DFT results

GGA-PBEsol predicts that tetragonal NaYW2O8 (I-4) has a static dielectric constant of 12.6.

r²SCAN predicts that wolframite-type InVO4 (P2/c) (-1.5% biaxial strain in the (100) plane) has a static dielectric constant of 32.3.

GGA-PBEsol predicts that tetragonal K2ZnO2 (I4/mmm) has a static dielectric constant of 6.5.

r²SCAN gives orthorhombic Cd2Zn3S3Se2 (Imm2) (+1% biaxial strain in the (010) plane) a static dielectric constant of 9.5.

r²SCAN gives trigonal Ba3HfSnPbO9 (P3m1) a static dielectric constant of 26.3.

r²SCAN predicts that tetragonal Cs2MgI2Cl2 (I4/mmm) (-0.75% uniaxial strain along [100]) has a static dielectric constant of 15.6.

GGA-PBEsol predicts that tetragonal ZnAl2GeN4 (I-42m) has a static dielectric constant of 9.4.

r²SCAN+D3(BJ)-ATM predicts that orthorhombic YAlO3 (Imma) has a static dielectric constant of 21.6. In experiments on YAlO3 (phase not stated), the static permittivity is 16 (77 K, at 10 GHz).

GGA-PBEsol gives trigonal BaCaOsO6 (P3) (remark: doubtful) a static dielectric constant of 25.9.

GGA-PBEsol gives tetragonal Rb2TiBr2Cl4 (I4/mmm) a static dielectric constant of 9.1.

GGA-PBEsol gives Au3TaSe2Te2 (Cmm2) (remark: doubtful) a static dielectric constant of 10.4.

r²SCAN+D4 predicts that tetragonal KNaMg2As2 (P4mm) has a static dielectric constant of 13.7.